{"formula": "Nb4CoNi3Si4", "sg": "Pm", "xc": "optB88-vdW", "electronic density of states near the Fermi level (within about 0.4 eV) [states/eV per atom]": 0.613}